Simulation summary

Compound  Space group  System  Method  Surface energy [J/m2]
CsLa2Ag3Te5  Cmcm  (001) surface  r2SCAN+rVV10  0.42
tetragonal W2B (tungsten boride)  I4/mcm  (211) facet  r2SCAN  3.28
monoclinic YSbO4 (010) surface  C2/c  -  r2SCAN  0.88
rhombohedral LaFe6Ni2TlSb24 (3-1-24) surface  R-3  spin-paired calculation  r2SCAN  1.02